DFT results

An As atom (bonded to 3 Ga at 2.45 to 2.51 Å; 0.6 Å into the GaAs from the interface) in a stack of HfO2 on GaAs(110) was studied in HSE06 hybrid DFT (remark: one small model of the interface), where its intrinsic-atomic-orbital (IAO) charge of As (ground state) equals -0.23 e. Within HSE06 hybrid DFT, an As atom (bonded to 2 Al at 2.47 to 2.51 Å, 1 In at 2.66 Å and 1 Ga at 2.70 Å; 0.6 Å into the In0.5Ga0.5As from the interface) in a stack of Al2O3 on the As-terminated In0.5Ga0.5As(001) surface (remark: one small model of the interface; the alloy is an ordered stand-in) is found to have an intrinsic-atomic-orbital (IAO) charge of As (ground state) of -0.33 e.